Calculated properties

With r2SCAN+rVV10, we obtain for ordered GeSe$_{0.75}$S$_{0.25}$ in No. 6 a ΔH$_{f}$ of -0.23 eV atom⁻¹.
With r2SCAN+rVV10, we obtain for CaGa$_{2}$I$_{4}$ in No. 65 a ΔH$_{f}$ of -0.94 eV atom⁻¹.
Calculations on CoCuH$_{6}$K$_{2}$ in No. 139 with r²SCAN yield a ΔH$_{f}$ of -0.08 eV atom⁻¹.
With r²SCAN, we obtain for B$_{4}$RuWY$_{2}$ in No. 11 a ΔH$_{f}$ of -0.53 eV atom⁻¹.
Calculations on HfTaCN in P4/mmm with r²SCAN yield a ΔH$_{f}$ of -1.24 eV atom⁻¹.
With r2SCAN+rVV10, we obtain for ordered Ga$_{0.5}$Al$_{0.5}$F$_{2}$ in No. 15 a ΔH$_{f}$ of -3.14 eV atom⁻¹.
With r2SCAN+rVV10, we obtain for AlHK$_{2}$Te$_{2}$ in No. 72 a ΔH$_{f}$ of -0.68 eV atom⁻¹.
With GGA-PBEsol, we obtain for AgTeS in P213 a ΔH$_{f}$ of -0.01 eV atom⁻¹.
Calculations on Y2MgRu2 in I4/mmm with r²SCAN yield a ΔH$_{f}$ of -0.09 eV atom⁻¹.
With r²SCAN, we obtain for In$_{2}$Te$_{3}$Yb in No. 139 a ΔH$_{f}$ of -0.86 eV atom⁻¹.
With r²SCAN, we obtain for Na2PtH2 in Immm a ΔH$_{f}$ of -0.37 eV atom⁻¹.
Calculations on CmCl$_{3}$ in No. 176 with r²SCAN yield a ΔH$_{f}$ of -2.55 eV atom⁻¹.
Calculations on GeHKSn in No. 160 with r²SCAN yield a ΔH$_{f}$ of -0.19 eV atom⁻¹.
Calculations on GaInSrTe$_{4}$ in No. 82 with HSE yield a ΔH$_{f}$ of -0.84 eV atom⁻¹.
Calculations on Al$_{3}$BCa in No. 107 with r²SCAN yield a ΔH$_{f}$ of -0.17 eV atom⁻¹.
With r2SCAN+rVV10, we obtain for CaIn$_{4}$Pd in No. 63 (without spin polarization) a ΔH$_{f}$ of -0.53 eV atom⁻¹.